DFT results

* cadmium(II) selenide, (10-10) surface slab, thickness ~11 Å, Te replacing the outermost Se atoms: r2SCAN CBM depth below vacuum 4.03 eV
* Rb2Bi3 (space group Fmmm): LDA density of states N(E) averaged over approximately EF ± 0.4 eV 0.421 states/eV per atom
* Ba2Mn2OSe2F2 (space group I4/mmm), (100) surface, 4.2 Å film: revTPSS maximum atom-resolved spin moment 4.320 μB
* AuAlGa (space group F-43m): PBEsol density of states N(E) averaged over approximately EF ± 0.2 eV 0.293 states/eV per atom, average electron speed at the Fermi level 11.46 10⁵ m/s, isotropic shear modulus μ (Hill approximation) 29.01 GPa, Young's modulus (Voigt–Reuss–Hill average) 79.77 GPa, elastic constant C11 130.1 GPa, elastic constant C12 94.44 GPa
* rocksalt calcium monotelluride (space group Fm-3m), (001) slab, 18.9 Å thick: WC (remark: doubtful: it includes the strain energy of another functional's geometry) surface energy σ 0.38 J/m²
* CuAlW2O8 (space group C2/c): PET-MAD-S 1.6 (machine-learned potential) atomic volume 10.4 A^3/atom
* HfWC (space group P3m1), (11-20) slab, 6.2 Å thick: PBEsol vacuum work function 3.50 eV
* GeSi5 (space group Imm2): PBE formation energy 0.02 eV/atom
* TiWCo4 (space group P-6m2): EAM (force field) compression modulus 190 GPa
* TiSiC2 (space group P63mc): PBEsol a-axis length 3.221 angstrom, lattice constant c 10.29 angstrom
* Be3CdS3Se (space group R3m), (11-20) slab, 9.0 Å thick: PBE calculated minimum direct energy gap 2.075 eV
* YCuZn2 (space group Fm-3m): rSCAN atomic volume 16.9 A^3/atom